{"compound": "4H-SiC", "system": "Cr_C, 4H, C(k) site, q = 0, 2 unpaired spins, Cr relaxes off-site to a geometry resembling Cr_i–V_C, n_def = 1×10²⁰ cm⁻³", "method": "r²SCAN + T-matrix and Boltzmann transport", "remark": "this method missed its lab check; leaves out scattering by the defect's spin or reorientation", "mean phonon-defect scattering rate τ⁻¹ at 2 THz from the force-constant perturbation V_K alone [ns⁻¹]": 0.43, "mean phonon-defect scattering rate τ⁻¹ at 3 THz from the force-constant perturbation V_K alone [ns⁻¹]": 2.5, "mean phonon-defect scattering rate τ⁻¹ at 4 THz from the force-constant perturbation V_K alone [ns⁻¹]": 10, "mean phonon-defect scattering rate τ⁻¹ at 6 THz from the force-constant perturbation V_K alone [ns⁻¹]": 130, "mean phonon-defect scattering rate τ⁻¹ at 8 THz from the force-constant perturbation V_K alone [ns⁻¹]": 200, "mean phonon-defect scattering rate τ⁻¹ at 12 THz from the force-constant perturbation V_K alone [ns⁻¹]": 170}
{"compound": "MgO", "system": "As_Mg, charge 0, 1 unpaired e⁻, defect conc. 1E20/cm³", "method": "r²SCAN + T-matrix and Boltzmann transport", "remark": "this method missed its lab check; leaves out scattering by the defect's spin or reorientation", "mean phonon-defect scattering rate τ⁻¹ at 2 THz from the force-constant perturbation V_K alone [ns⁻¹]": 1.5, "mean phonon-defect scattering rate τ⁻¹ at 3 THz from the force-constant perturbation V_K alone [ns⁻¹]": 9.2, "mean phonon-defect scattering rate τ⁻¹ at 4 THz from the force-constant perturbation V_K alone [ns⁻¹]": 38, "mean phonon-defect scattering rate τ⁻¹ at 6 THz from the force-constant perturbation V_K alone [ns⁻¹]": 120, "mean phonon-defect scattering rate τ⁻¹ at 8 THz from the force-constant perturbation V_K alone [ns⁻¹]": 120, "mean phonon-defect scattering rate τ⁻¹ at 12 THz from the force-constant perturbation V_K alone [ns⁻¹]": 160}